Computed values

## tetragonal Sc2TeO6 (P4_2/mnm), temperature: 300
r2SCAN results
lattice thermal conductivity κ_L in the c direction at 300 K from the phonon BTE with the r2SCAN functional: 18.67 W/m·K
r2SCAN isotope effect P = (κ_pure − κ_nat)/κ_nat on the lattice thermal conductivity at 300 K: 1.5 %

## tetragonal SrPb4Se5 (I4/m), temperature: 300
r2SCAN+rVV10 results
lattice thermal conductivity κ_L in the c direction at 300 K from the phonon BTE with the r2SCAN functional: 1.44 W/m·K

## chalcopyrite MgSnSb2, temperature: 300
r2SCAN+rVV10 results
lattice thermal conductivity κ_L in the c direction at 300 K from the phonon BTE with the r2SCAN functional: 8.03 W/m·K

## monoclinic GaRh3O6 (Pc), temperature: 300
r2SCAN results
lattice thermal conductivity κ_L in the c direction at 300 K from the phonon BTE with the r2SCAN functional: 27.28 W/m·K

## rhombohedral Sr2SbI (R-3m), temperature: 300
r2SCAN+rVV10 results
lattice thermal conductivity κ_L in the c direction at 300 K from the phonon BTE with the r2SCAN functional: 1.02 W/m·K

## hexagonal BeHfSe2 (P6_3mc), temperature: 300
r2SCAN+rVV10 results
lattice thermal conductivity κ_L in the c direction at 300 K from the phonon BTE with the r2SCAN functional: 15.49 W/m·K

## Cs3VTe3S (Pnma), temperature: 300
r2SCAN+rVV10 results
lattice thermal conductivity κ_L in the c direction at 300 K from the phonon BTE with the r2SCAN functional: 0.21 W/m·K

## orthorhombic MgAlSiP3 (C222_1), temperature: 300
r2SCAN results
lattice thermal conductivity κ_L in the c direction at 300 K from the phonon BTE with the r2SCAN functional: 37.75 W/m·K

## orthorhombic perovskite PrRhO3, temperature: 300
r2SCAN+rVV10 results
lattice thermal conductivity κ_L in the c direction at 300 K from the phonon BTE with the r2SCAN functional: 7.82 W/m·K

## cubic Sr3Hg3Sb4 (I-43d), temperature: 300
r2SCAN results
lattice thermal conductivity κ_L in the c direction at 300 K from the phonon BTE with the r2SCAN functional: 0.46 W/m·K

## Rb5SnP3 (P21/c), temperature: 300
r2SCAN+rVV10 results
lattice thermal conductivity κ_L in the c direction at 300 K from the phonon BTE with the r2SCAN functional: 0.39 W/m·K

## tetragonal BeGeN2 (P-4m2), temperature: 300
r2SCAN results
lattice thermal conductivity κ_L in the c direction at 300 K from the phonon BTE with the r2SCAN functional: 67.27 W/m·K